Simulation summary

Pt2BiP7F24 (11-20) surface in R3m; r²SCAN+rVV10; surface energy γ: 0.10 J/m²
Al5GeP4 (11-20) surface in R3m; GGA-PBEsol; surface energy γ: 0.91 J/m²
AlFe7 (100) surface in I4/mmm; r²SCAN; surface energy γ: 2.43 J/m²
In2Ag5Mn (201) surface in Pmm2; r²SCAN; surface energy γ: 0.85 J/m²
GaIn2Zn3As3Te3 (132) surface in Pmm2; r²SCAN+rVV10; surface energy γ: 0.58 J/m²
Ag4Nd3LaCl16 (110) surface in P-4; r²SCAN+rVV10; surface energy γ: 0.38 J/m²
Bi4Pb3Pd3 (041) surface in Cmcm; r²SCAN+rVV10; surface energy γ: 0.71 J/m²
Al2GaZnSiN5 (001) surface in P2_1; r²SCAN; surface energy γ: 2.09 J/m²
ordered K0.875Na0.125 (100) surface in Fm-3m; r²SCAN; surface energy γ: 0.12 J/m²
VSnO4 (201) surface in Cmmm; r²SCAN+rVV10; surface energy γ: 0.99 J/m²
KCu3Zr2O6 in P63/mcm, (11-20) surface; r²SCAN; surface energy γ: 0.69 J/m²
BiPbO2Cl (130) surface in Cmcm; r²SCAN; surface energy γ: 0.37 J/m²